Computed values

With HSE, we obtain for Li2CaAg2P2(11-20) surface (#166) (10.6 Å thick film) an electron affinity of 3.78 eV.

Calculations on ordered AlP0.8As0.2 (#8) with MACE-MPA-0 (machine-learned potential) (remark: without LO-TO splitting) yield a highest zone-center phonon of 433 cm⁻¹.